Simulation summary

crystal, case, functional, remark, work function of the uncoated surface [eV]
clean Al(111), "ordered monolayer of the amine C6H7N (R-NH2 → RNH2*, R = phenyl), 4.84 molecules/nm², 2 per cell", rev-vdW-DF2, not checked against measurements, 4.24
clean Au(111), "ordered monolayer of the thiol C11H22S (R-SH → RS* + ½ H2, R = undec-10-enyl), 3.92 molecules/nm², 2 per cell", optB88-vdW on rev-vdW-DF2 geometries, not checked against measurements; noisy by about 0.05 eV; without the herringbone reconstruction, 5.51